First-principles data

At the LDA level, AgCuAu2Sn2 (001) in Immm (20.3 Å film) (remark: doubtful) shows a density of states within about 0.2 eV of the Fermi level of 0.425 states/eV per atom.